Computed values

| Formula | Symmetry | Theory | Result | experiment |
|---|---|---|---|---|
| TlHfPS$_{5}$ | P$\bar{1}$ | r²SCAN+rVV10 shifted to the HSE06 gap | zero-frequency electronic refractive index 2.42; optical permittivity ε$_{opt}$ 5.87; index of refraction at 589 nm 2.57; birefringence in the long-wavelength limit 0.132; optical anisotropy Δn (589 nm) 0.181; V-number 12 | - |
| KCeNbO$_{5}$ | C2/c | r²SCAN shifted to the HSE06 gap | zero-frequency electronic refractive index 1.87; optical permittivity ε$_{opt}$ 3.50; index of refraction at 589 nm 1.91; birefringence in the long-wavelength limit 0.155; optical anisotropy Δn (589 nm) 0.172; V-number 28 | - |
| AgBiGe$_{2}$O$_{6}$ | C2/c | r²SCAN shifted to the HSE06 gap + spin-orbit coupling | zero-frequency electronic refractive index 2.03; optical permittivity ε$_{opt}$ 4.11; index of refraction at 589 nm 2.10; birefringence in the long-wavelength limit 0.021; optical anisotropy Δn (589 nm) 0.027; V-number 20 | - |
| Rb$_{2}$In$_{2}$As$_{2}$O$_{7}$ | P$\bar{3}$m1 | r²SCAN shifted to the HSE06 gap | zero-frequency electronic refractive index 1.68; optical permittivity ε$_{opt}$ 2.84; index of refraction at 589 nm 1.72; birefringence in the long-wavelength limit 0.032; optical anisotropy Δn (589 nm) 0.038; V-number 27 | - |
| NdOI | P4/nmm | r²SCAN+rVV10 shifted to the HSE06 gap | zero-frequency electronic refractive index 2.13; optical permittivity ε$_{opt}$ 4.52; index of refraction at 589 nm 2.19; birefringence in the long-wavelength limit 0.105; optical anisotropy Δn (589 nm) 0.117; V-number 26 | - |
| Fr$_{2}$U$_{3}$S$_{8}$ | C2/m | r²SCAN+rVV10 shifted to the HSE06 gap | zero-frequency electronic refractive index 2.79; optical permittivity ε$_{opt}$ 7.80; index of refraction at 589 nm 2.48; birefringence in the long-wavelength limit 1.452; optical anisotropy Δn (589 nm) 0.473; lowest photon energy with direct absorption coefficient α$_{dir}$ ≥ 1 μm⁻¹ 0.65 eV | - |
| Ti$_{2}$Co$_{2}$BiSb | Pm | r²SCAN shifted to the HSE06 gap | zero-frequency electronic refractive index 4.34; optical permittivity ε$_{opt}$ 18.9; index of refraction at 589 nm 8.14; birefringence in the long-wavelength limit 0.007; optical anisotropy Δn (589 nm) 0.119; lowest photon energy with direct absorption coefficient α$_{dir}$ ≥ 1 μm⁻¹ 1.85 eV | - |
| C$_{9}$H$_{20}$N$_{4}$ | Cmc2$_{1}$ | r²SCAN+rVV10 shifted to the HSE06 gap | zero-frequency electronic refractive index 1.65; optical permittivity ε$_{opt}$ 2.71; index of refraction at 589 nm 1.67; birefringence in the long-wavelength limit 0.179; optical anisotropy Δn (589 nm) 0.199; V-number 45 | - |
| Ag2UO2F4 | C2/m | r²SCAN shifted to the HSE06 gap | zero-frequency electronic refractive index 1.86; optical permittivity ε$_{opt}$ 3.46; index of refraction at 589 nm 1.91; birefringence in the long-wavelength limit 0.240; optical anisotropy Δn (589 nm) 0.246; V-number 25 | - |
| Rb$_{3}$BiV$_{2}$O$_{8}$ | P$\bar{3}$m1 | r²SCAN shifted to the HSE06 gap | zero-frequency electronic refractive index 1.95; optical permittivity ε$_{opt}$ 3.79; index of refraction at 589 nm 2.01; birefringence in the long-wavelength limit 0.025; optical anisotropy Δn (589 nm) 0.019; V-number 21 | - |
| Li$_{3}$BaP$_{2}$ | C2/m | r²SCAN shifted to the HSE06 gap | zero-frequency electronic refractive index 2.76; optical permittivity ε$_{opt}$ 7.64; index of refraction at 589 nm 3.10; birefringence in the long-wavelength limit 0.131; optical anisotropy Δn (589 nm) 0.097; lowest photon energy with direct absorption coefficient α$_{dir}$ ≥ 1 μm⁻¹ 1.70 eV | - |
| HgMnBr$_{5}$ | P$\bar{1}$ | r²SCAN+U+rVV10 shifted to the HSE06 gap | zero-frequency electronic refractive index 2.43; optical permittivity ε$_{opt}$ 5.90; index of refraction at 589 nm 2.14; birefringence in the long-wavelength limit 0.290; optical anisotropy Δn (589 nm) 0.465; lowest photon energy with direct absorption coefficient α$_{dir}$ ≥ 1 μm⁻¹ 1.35 eV | - |
| K$_{3}$La$_{2}$YO$_{6}$ | C2/m | r²SCAN shifted to the HSE06 gap | zero-frequency electronic refractive index 1.82; optical permittivity ε$_{opt}$ 3.33; index of refraction at 589 nm 1.85; birefringence in the long-wavelength limit 0.085; optical anisotropy Δn (589 nm) 0.092; V-number 38 | - |
| CaIn$_{2}$ZrO$_{6}$ | R3 | r²SCAN shifted to the HSE06 gap | zero-frequency electronic refractive index 1.97; optical permittivity ε$_{opt}$ 3.89; index of refraction at 589 nm 2.01; birefringence in the long-wavelength limit 0.046; optical anisotropy Δn (589 nm) 0.050; V-number 33 | - |
| graftonite ferrous phosphate | - | r²SCAN+U shifted to the HSE06 gap | zero-frequency electronic refractive index 1.75; optical permittivity ε$_{opt}$ 3.05; index of refraction at 589 nm 1.77; birefringence in the long-wavelength limit 0.011; optical anisotropy Δn (589 nm) 0.012; V-number 48 | Fe3(PO4)2 (sarcopside, P21/c): refractive index 1.73 (at 589 nm, greatest principal value, natural mineral) |
| AgAsOF$_{4}$ | P2$_{1}$/c | r²SCAN shifted to the HSE06 gap | zero-frequency electronic refractive index 1.60; optical permittivity ε$_{opt}$ 2.57; index of refraction at 589 nm 1.62; birefringence in the long-wavelength limit 0.024; optical anisotropy Δn (589 nm) 0.026; V-number 49 | - |
| Rb2CrBr2Cl2 | Cmce | r²SCAN+U+rVV10 shifted to the HSE06 gap | zero-frequency electronic refractive index 1.80; optical permittivity ε$_{opt}$ 3.23; index of refraction at 589 nm 1.91; birefringence in the long-wavelength limit 0.110; optical anisotropy Δn (589 nm) 0.235; V-number 5.0 | - |
| Cs3Hg2NiF9 | P-3m1 | r²SCAN+U shifted to the HSE06 gap | zero-frequency electronic refractive index 1.67; optical permittivity ε$_{opt}$ 2.79; index of refraction at 589 nm 1.70; birefringence in the long-wavelength limit 0.002; optical anisotropy Δn (589 nm) 0.002; V-number 36 | - |
| Cs2Li2PbBr6 | C2/m | r²SCAN+rVV10 shifted to the HSE06 gap | zero-frequency electronic refractive index 1.79; optical permittivity ε$_{opt}$ 3.21; index of refraction at 589 nm 1.84; birefringence in the long-wavelength limit 0.039; optical anisotropy Δn (589 nm) 0.046; V-number 23 | - |
| sillenite Bi$_{25}$FeO$_{40}$ | P23 | r²SCAN+U shifted to the HSE06 gap | zero-frequency electronic refractive index 2.33; optical permittivity ε$_{opt}$ 5.44; index of refraction at 589 nm 2.44; lowest photon energy with direct absorption coefficient α$_{dir}$ ≥ 1 μm⁻¹ 2.73 eV; calculated absorption onset relative to the band gap 0.50 eV; lowest photon energy with direct absorption coefficient α$_{dir}$ ≥ 10 μm⁻¹ 4.27 eV | - |
| C12H13NO4S | P-1 | r²SCAN+rVV10 shifted to the HSE06 gap | zero-frequency electronic refractive index 1.76; optical permittivity ε$_{opt}$ 3.11; index of refraction at 589 nm 1.81; birefringence in the long-wavelength limit 0.323; optical anisotropy Δn (589 nm) 0.376; V-number 24 | - |
| Cs$_{2}$SrSnCl$_{6}$ | Fm$\bar{3}$m | r²SCAN+rVV10 shifted to the HSE06 gap | zero-frequency electronic refractive index 1.75; optical permittivity ε$_{opt}$ 3.08; index of refraction at 589 nm 1.80; V-number 24; lowest photon energy with direct absorption coefficient α$_{dir}$ ≥ 1 μm⁻¹ 4.40 eV; calculated absorption onset relative to the band gap 0.00 eV | - |
| RaSr$_{2}$CoO$_{5}$ | I4/mcm | r²SCAN+U shifted to the HSE06 gap | zero-frequency electronic refractive index 2.17; optical permittivity ε$_{opt}$ 4.70; index of refraction at 589 nm 2.36; birefringence in the long-wavelength limit 0.207; optical anisotropy Δn (589 nm) 0.194; lowest photon energy with direct absorption coefficient α$_{dir}$ ≥ 1 μm⁻¹ 1.64 eV | - |
| CsHfPS$_{5}$ | P$\bar{1}$ | r²SCAN+rVV10 shifted to the HSE06 gap | zero-frequency electronic refractive index 2.20; optical permittivity ε$_{opt}$ 4.84; index of refraction at 589 nm 2.31; birefringence in the long-wavelength limit 0.154; optical anisotropy Δn (589 nm) 0.203; V-number 13 | - |